Calculated properties

| compound | symmetry | case | method | remark | result |
|---|---|---|---|---|---|
| zirconium vanadium chromium germanide Zr$_2$VCrGe$_2$ | Immm | - | rev-vdW-DF2 | doubtful | density of states within about 0.4 eV of the Fermi energy 0.606 states/eV per atom; near-E$_F$ spin polarization 9.98 %; highest spin moment of any atom 1.222 μ_B |
| ordered Ga$_{0.25}$Al$_{0.75}$As$_{0.25}$Sb$_{0.75}$ | P3m1 | -1.2% [0001] uniaxial strain | r2SCAN | - | strain energy per atom 1.491 meV atom⁻¹; uniaxial stress (tension positive) -1.433 GPa |
| ScGe$_2$NbO$_8$ | I$\bar{4}$m2 | - | PBEsol | - | directional harmonic mean hole mass ⟨1/m$_h$*⟩⁻¹ 2.619 m₀; polycrystalline shear modulus in the Voigt-Reuss-Hill approximation 84.75 GPa; polycrystalline Young's modulus (Hill) 223.7 GPa; elastic constant C$_{11}$ 347.8 GPa; elastic constant C$_{12}$ 89.24 GPa |
| Sc$_2$AlSiGe | Imm2 | - | PBEsol | - | volume per atom 17.6 A^3/atom |